According to r²SCAN+rVV10, the W(100) [Im-3m]/cubic Ta(100) interface, coincidence cell 4 has a work of separation of 7.89 J/m², a shortest distance across of 2.81 Å and a contact potential of 0.172 eV. According to r²SCAN+rVV10, Fm-3m Pd(111) on P63/mmc Ti2AlC(0001) has a work of separation of 5.70 J/m², a shortest distance across of 2.38 Å and a contact potential of 0.564 eV. According to r²SCAN+rVV10, the orthorhombic YF3(010)/tetragonal GeO2(110) interface has a work of separation of 0.790 J/m², a shortest distance across of 1.83 Å and an interface dipole of -1.08 eV. At the r²SCAN+rVV10 level, the cubic Pt(111)/cubic NaBr(100) interface, coincidence cell 2 (remark: this method failed a lab check: work of separation) shows a work of separation of 0.628 J/m².